Simulation summary

compound  symmetry  method  E_f [eV per atom]  experiment
Zn2SiO4  No. 148  LAK  -2.33  formation enthalpy -2.4233 eV/atom (298 K)